First-principles data

titanium tantalum germanide Ti2TaGe2 (space group No. 127); DFT-r2SCAN; density of states within about 0.4 eV of the Fermi level 0.453 states/eV per atom; shear modulus (Hill average) 98.42 GPa; Young's modulus (Hill average) 245.8 GPa; elastic constant C11 318.5 GPa; elastic constant C12 111.5 GPa; elastic constant C13 105.3 GPa
Y-Sc-Ag-Cu compound YScAgCu (space group No. 99), neutral silver-on-yttrium antisite (Ag_Y), 32-site supercell; optB86b-vdW; density of states within about 0.4 eV of the Fermi level 0.815 states/eV per atom
Mn4C (space group Pm-3m), neutral Mn vacancy (14-fold site), 40-atom cell; DFT-HSE06; density of states within about 0.4 eV of the Fermi level 0.481 states/eV per atom; spin polarisation near the Fermi level -51.03 %; net spin moment of the cell 115.4 μB; largest spin moment on one atom 4.286 μB
Fe-Pd compound FePd7 (space group No. 139), neutral vacancy on the palladium sublattice (V_Pd) (next to 2 Fe and 10 Pd), 32-site supercell; BEEF-vdW; density of states within about 0.4 eV of the Fermi level 1.088 states/eV per atom; spin polarisation near the Fermi level -23.32 %; net spin moment of the cell 21 μB; largest spin moment on one atom 3.283 μB
Zr5RhZn4 (space group P4/mmm), neutral B interstitial, 40-atom cell; DFT-PBEsol; density of states within about 0.4 eV of the Fermi level 0.549 states/eV per atom
magnesium iron bismuth oxide MgFeBi2O6 (space group No. 146); r2SCAN+rVV10; density of states within about 0.4 eV of the Fermi level 0.228 states/eV per atom; spin polarisation near the Fermi level 98.66 %; largest spin moment on one atom 3.347 μB
Lu-Rh compound Lu5Rh3 (space group No. 193); HSEsol; density of states within about 0.4 eV of the Fermi level 0.546 states/eV per atom
Hf4GePN2 (space group No. 187), neutral oxygen interstitial defect (O_i), 32-site supercell; DFT-r2SCAN; density of states within about 0.4 eV of the Fermi level 0.295 states/eV per atom
Cd-Sn-Bi compound CdSnBi2 (space group No. 122), neutral vacancy on the cadmium sublattice (V_Cd), 32-site supercell; DFT-r2SCAN (remark: doubtful); density of states within about 0.4 eV of the Fermi level 0.347 states/eV per atom
Ba-Pd-Al compound BaPd2Al3 (space group No. 191), silver replacing palladium (Ag_Pd), 1 of 12 replaced; DFT (LDA); density of states within about 0.4 eV of the Fermi level 0.604 states/eV per atom
CuPS (space group No. 62), neutral native copper interstitial (Cu_i), 24-site supercell; DFT (LDA); density of states within about 0.4 eV of the Fermi level 0.108 states/eV per atom
Ru-Rh compound RuRh2 (space group No. 139); DFT-HSE06; density of states within about 0.4 eV of the Fermi level 0.746 states/eV per atom
manganese nitride MnN (space group No. 225), selenium replacing nitrogen (Se_N), 1 of 16 replaced; DFT-r2SCAN (remark: not the ground state); density of states within about 0.4 eV of the Fermi level 0.470 states/eV per atom; spin polarisation near the Fermi level 18.29 %; net spin moment of the cell 55.03 μB; largest spin moment on one atom 3.479 μB
Yb9Si13Ge2 (space group No. 8), pair arrangement: intermediate; r2SCAN-L (remark: doubtful); density of states within about 0.4 eV of the Fermi level 0.371 states/eV per atom
Hf4ZnGeC2 (space group No. 187), titanium replacing hafnium (Ti_Hf) (site 2 of 2), 1 of 16 replaced; DFT-r2SCAN; density of states within about 0.4 eV of the Fermi level 0.391 states/eV per atom
titanium gallium nitride Ti6Ga2N (space group No. 123), mercury replacing gallium (Hg_Ga), 1 of 8 replaced; DFT (LDA); density of states within about 0.4 eV of the Fermi level 1.056 states/eV per atom
Ag-Cu compound Ag7Cu (space group No. 2), neutral copper-on-silver antisite (Cu_Ag) (site 1 of 4), 24-site supercell; DFT-PBEsol (remark: doubtful: the k-mesh, or the interpolation on it, may be too coarse); density of states within about 0.4 eV of the Fermi level 0.251 states/eV per atom
Hf2ZrCo2Si3 (space group Cmcm); DFT-PBEsol; density of states within about 0.4 eV of the Fermi level 0.736 states/eV per atom
yttrium aluminum nitride Y3AlN (space group No. 63); MS-PBEl; density of states within about 0.4 eV of the Fermi level 0.678 states/eV per atom
RuRh5Al6 (space group Immm), Ge substituting for Al (next to 6 Rh and 2 Ru), 1 in 12; DFT-r2SCAN (remark: doubtful); density of states within about 0.4 eV of the Fermi level 0.248 states/eV per atom
Ca-Ag-In compound CaAg6In6 (space group No. 12); SOGGA; density of states within about 0.4 eV of the Fermi level 0.346 states/eV per atom
Sc-Hf-Pt compound ScHf2Pt2 (space group No. 127); revTPSS; density of states within about 0.4 eV of the Fermi level 0.942 states/eV per atom
Pt-Ni-Al compound Pt3NiAl4 (space group No. 123), copper replacing platinum (Cu_Pt) (14-fold site), 1 of 12 replaced; DFT-PBEsol; density of states within about 0.4 eV of the Fermi level 0.352 states/eV per atom
Ti-Ir-In compound Ti2Ir2In (space group No. 127), neutral vacancy on the iridium sublattice (V_Ir), 40-site supercell; mBEEF; density of states within about 0.4 eV of the Fermi level 0.624 states/eV per atom